First-principles data

1. BaCaZn, film with its surfaces parallel to the (100) planes, approximately 14 Å thick, indexed in the ordered unit cell, with Mg on the outermost Ca sites: HISS+SOC theoretical E_gap 0.00 eV
2. Ti3Te [Pm-3n]: SG4 formation energy per atom -0.45 eV per atom
3. YFeIrSi2 [I-4m2]: SevenNet-l3i5 (machine-learned potential) atomic volume 15.9 Å³/atom
4. tetragonal Ti₃Sn(100) [I4/mmm, tetragonal], t_film = 4.0 Å: PET-OMAD-S (machine-learned potential) surface energy 1.64 J/m2
5. orthorhombic InAl₃As₄ [Pmm2, orthorhombic], Cd_In, 1-in-4 replacement: r²SCAN unit-cell edge length a 4.063 Å, b lattice parameter 8.169 Å, c-axis lattice parameter 5.808 Å, avg. dopant–NN distance (4 neighbors) 2.615 Å, change in average atomic volume -0.134 %
6. cubic LaCu₅ [F4̄3m, cubic], Hᵢ⁰, 24-atom host supercell: r²SCAN density of states within about 0.4 eV of the Fermi energy 0.413 states/eV per atom
7. tetragonal CuAlSe₂ [P4₂/m, tetragonal], Al_Se⁰, 32-atom host supercell: MS1 total spin magnetic moment of the cell 1 Bohr magnetons, highest spin moment of any atom 0.094 Bohr magnetons
8. monoclinic Ti₂Mo₃S₁₀ [Cm, monoclinic]: rev-vdW-DF2 density of states within about 0.4 eV of the Fermi energy 0.340 states/eV per atom
9. chalcopyrite LiGaSe₂: r²SCAN effective mass of electrons 0.28 mₑ
10. orthorhombic InGa₂Al₅N₈ [C222, orthorhombic], Hᵢ⁰, 32-atom host supercell: r²SCAN max. displacement of host atoms 0.246 Å
11. Rb₂NiSb₂, film with its surfaces parallel to the (100) planes, thickness ≈ 7 Å, indices referred to the ordered cell: GGA-PBEsol valence band maximum below the vacuum level 2.44 eV
12. trigonal KGeO₆I [P312, trigonal], I_Ge⁰, 54-atom host supercell: CAM-B3LYP theoretical largest gap near EF 2.833 eV, theoretical energy gap between occupied and unoccupied states 1.674 eV, highest spin moment of any atom 0.269 Bohr magnetons
13. SrLa₄Pt₄, film with its surfaces parallel to the (100) planes, approximately 10 Å thick, indexed in the ordered unit cell, with Y on the outermost La sites: r²SCAN density of states within about 0.2 eV of the Fermi energy 0.654 states/eV per atom
14. gamma′-Ni₃Al, Zn_Ni, 1-in-24 replacement: PBEsol+DMFT largest long-lived d-shell local moment in the paramagnetic state 0.172 Bohr magnetons, maximum instantaneous local moment of a d shell 1.008 Bohr magnetons
15. rhombohedral CaLaPTe(112̄0) [R3m, rhombohedral], t_film = 10.8 Å: HSE06 surface energy 0.92 J/m2
16. BaBeAsH [P3m1]: HSE06 bulk modulus B 57 GPa
17. monazite-type LaAsO4 [P21/c], Si substituting for As, 1 in 4: r²SCAN theoretical largest gap near EF 4.684 eV, theoretical energy gap between occupied and unoccupied states 0.462 eV
18. MnTe2 [P-3m1], sheet, 2 layers: HSE06 density of states within about 0.2 eV of the Fermi energy 0.407 states/eV per atom, spin polarization near the Fermi level 78.83 %, highest spin moment of any atom 4.030 Bohr magnetons
19. AuZn4Ga [P4/mmm]: PET-OMat-S (machine-learned potential) lowest optical-branch frequency at the BZ center (negative for an imaginary mode) 55.28 cm-1
20. trigonal Hf₃Sn₂S₂Se₈ [P3̄m1, trigonal]: r2SCAN+D3(BJ) unit-cell edge length a 3.748 Å, c-axis lattice parameter 30.78 Å
21. tetragonal Cs₂AuBr₇(100) [I4/mmm, tetragonal], t_film = 8.0 Å: BLYP theoretical E_gap 1.28 eV
22. Zr3Fe2Cu [P4/mmm]: PET-OMat-S (machine-learned potential) formation energy per atom -0.19 eV per atom
23. Zr5Si3N [P63/mcm], Mo substituting for Zr (8-fold site), 1 in 20: HSE06 density of states within about 0.4 eV of the Fermi energy 0.292 states/eV per atom
24. orthorhombic PbSn₃Se₄ [Cmmm, orthorhombic]: HSE06 theoretical energy gap between occupied and unoccupied states 0.065 eV
25. monoclinic Ba₃Hg₁₀In [C2/m, monoclinic], Ag_Hg (10-fold site), 1-in-20 replacement: r²SCAN density of states within about 0.4 eV of the Fermi energy 0.501 states/eV per atom
26. TaWS4 [Pmmn], neutral Ta-on-W antisite, 24-atom cell, from the pure elements: r2SCAN+SOC (remark: doubtful: it includes the strain energy of another functional's geometry) energy of formation -0.84 eV
27. tetragonal Cu₄MnTe₄ [I4̄2m, tetragonal]: sX-LDA highest spin moment of any atom 4.594 Bohr magnetons
28. monoclinic Zr₄AlGe₇ [C2, monoclinic], Al_Ge⁰ (site 2 of 5), 48-atom supercell, referenced to the pure elements: GGA-PBEsol (remark: doubtful: it relaxed to a cell whose proportions differ from the given one's by over 8%) energy of formation 0.06 eV
29. trigonal HfZr₂SnSe₈ [P3̄m1, trigonal], Sn_Hf⁰, 48-atom supercell, referenced to the pure elements: LDA (remark: doubtful: it includes the strain energy of another functional's geometry) energy of formation 3.33 eV
30. tetragonal Y₂Sc₄Ge₃O₂ [I4/mmm, tetragonal], Si_Ge (9-fold site), 8.33% Si doping: HISS density of states within about 0.4 eV of the Fermi energy 0.400 states/eV per atom
31. triclinic AgCN₄H₄ [P1̄, triclinic], Pt_Ag, 1-in-4 replacement: GGA-PBEsol (remark: doubtful: it includes the strain energy of another functional's geometry) substitutional energy 1.48 eV
32. IrCo₂Al, film with its surfaces parallel to the (110) planes, thickness of about 7 Å, with substitution of the outermost Al by Ga: GGA-PBEsol mean distance to the closest neighbouring atom 2.445 Å, geometric thickness (center to center of the outermost atoms) 5.952 Å, nearest-neighbour separation between a substitutional atom and the host film 2.487 Å